Computed values

HSE06 predicts that CdMgTiSe4 (I-4) has a theoretical bandgap energy of 2.0 eV. vdW-DF gives AgIO2Sr2 (R-3m) a theoretical bandgap energy of 2.5 eV. PBEsol predicts that Nb2CoAl3 (R-3m) has a theoretical bandgap energy of 0.0 eV. TASK predicts that gamma-cesium lead triiodide (Pnma) has a theoretical bandgap energy of 3.8 eV.